First-principles data

| crystal | symmetry | system | functional | remark | result |
|---|---|---|---|---|---|
| mercury(I) tungstate (Hg2WO4) | C2/c, monoclinic | (010)-oriented surface | the study of adsorption in HSE06 (starting from r2SCAN's structures) | at this coverage | adsorption energy of OH by HSE06 2.06 eV |
| (010) Co2Mn3O8 surface | Pmn2_1, orthorhombic | - | r²SCAN | - | surface energy 1.05 J/m2 |
| (001) CaLaGe2 surface | Amm2, orthorhombic | - | r²SCAN | - | adsorption energy of whole N2 in r2SCAN -0.90 eV |
| Ce3P2Te | P-3m1 | (10-12) surface | PET-MAD | - | adsorption energy of whole NH3 by a learned potential, which relaxed the structures -0.84 eV |